Computed values

Compound  Space group  Case  Functional  Remark  Result  lab value
VNi6Al  Fm-3m  -  r²SCAN+rVV10  -  energy of formation -0.32 eV per atom  -
Cu2CdSiSeS3  Cm  -  r²SCAN, without spin-orbit coupling, over all directions  -  mean electron mass 0.21 electron masses  -
rock-salt magnesium sulfide  -  copper incorporated on the magnesium sublattice  r²SCAN, against HSE06's band edges  -  defect's donor level, below the conduction-band bottom 3.09 eV; defect's acceptor level, above the valence-band top 1.56 eV; peak of the defect's emission 1.58 eV; defect's classical barrier to capture 0.93 eV  -
CuHg2GaS4  I-4  -  DFT-HSE06  -  calculated band gap 0.98 eV  -
TaWS4  Pm  -  r²SCAN+rVV10  -  energy of formation -1.05 eV per atom  -
CaB2O4  P21/c  -  DFT-r2SCAN  -  net moment 0.00 μB per atom  -
BiCuPdSe3  P212121  -  DFT-r2SCAN  -  net moment 0.00 μB per atom  -
LiYAg2Sb2  P-3m1  -  DFT-r2SCAN  -  energy of formation -0.61 eV per atom  -
Ag8Zn4Al  C2/m  nonmagnetic calculation  DFT-r2SCAN  -  energy of formation -0.02 eV per atom  -
rhombohedral Bi  R-3m  -  HSE06 with spin-orbit coupling  -  calculated band gap 0.00 eV  smallest direct gap 0.01 eV (semimetal, gap at L point, approximate)
AuHf6Mo11O48  P1  -  r²SCAN+rVV10  -  volume 14.8 Å³ per atom  -
Lu2MoO6  C2/c  -  an optimally tuned hybrid with spin-orbit coupling  -  calculated band gap 3.95 eV  -
jeppeite (potassium hexatitanate)  -  (110)-oriented surface  DFT-r2SCAN  -  adsorption energy of whole H2 in r2SCAN -0.11 eV  -
wurtzstannite copper cadmium germanium sulfide  -  -  an optimally tuned hybrid (PBE-based)  -  tuned share of exact exchange at short range 24.3 %; spread of the Wannier function that it's tuned on 4.50 Å²  -
V5Te8  C2/m  -  DFT-r2SCAN  -  net moment 0.71 μB per atom  -
LaMnSb3  Pbcm  elements: metals  r²SCAN+rVV10  another defect is cheaper  energy of the cheapest swap of two unlike atoms 2.87 eV  -
Y2Co3Al9  Cmcm  neutral cobalt-site vacancy  DFT-r2SCAN  -  change of the net moment by a vacancy 0.00 μB  -
Mg5AgGa2  Pbam  -  DFT-r2SCAN  -  volume 19.3 Å³ per atom  -
Sr2FeSbO6  C2/m  -  r²SCAN+rVV10  -  density 6.03 g/cm³; energy above competing phases -40 meV/atom; cohesive energy 5.31 eV/atom  -
TiV6Mo3  P21/m  -  DFT-r2SCAN  -  net moment 0.00 μB per atom  -
orthorhombic Cr2Mo3O12  Pbcn  (100) surface  r²SCAN+U  -  adsorption energy of H2O on a metal or metalloid ion -1.18 eV; adsorption energy of NH3 on a metal or metalloid ion -1.68 eV; adsorption energy of H2O on a metal or metalloid ion less that of NH3 0.50 eV  -
Sc6CoRu5  Immm  (011) surface  DFT-r2SCAN  -  adsorption energy of whole H2O in r2SCAN -1.02 eV  -
Mg6TiO8  Fm-3m  -  G0W0 with the Bethe-Salpeter equation (from r²SCAN)  -  calculated optical gap by G0W0 and the Bethe-Salpeter equation 4.75 eV; energy of the lowest direct exciton by G0W0 and the Bethe-Salpeter equation 4.78 eV; calculated binding energy of the exciton that the optical gap counts 1.95 eV  -
Sc3HfSi8  Pmm2  (110)-oriented surface  DFT-r2SCAN  -  surface energy 1.45 J/m²  -
ErPdGa2  Cmcm  -  DFT-r2SCAN  4f moments left out  net moment 0.00 μB per atom  -
Ag8Al7MoO16  P-3m1  -  r²SCANh  the magnetic order is undecided  net moment 0.00 μB per atom  -
Tb5Ge3C  P63/mcm  -  DFT-r2SCAN  -  density 8.31 g/cm³; energy above competing phases 32 meV/atom; states at Fermi level 0.76 per eV per atom  -
CsNa3Li12Si4O16  I4/m  -  DFT-r2SCAN  -  electronic permittivity by r2SCAN 2.61  -
Hf2ZrSi2  Pmc21  -  DFT-r2SCAN  -  shear modulus 102 GPa; Young's modulus 249 GPa  -
Pt5P2  C2/c  -  DFT-r2SCAN  -  volume 15.5 Å³ per atom  -
V4W3  I4/mmm  (112)-oriented surface  DFT-r2SCAN  -  surface energy 3.25 J/m²  -
CuPt2Se4  Fd-3m  -  r²SCAN+rVV10  -  volume 20.3 Å³ per atom  -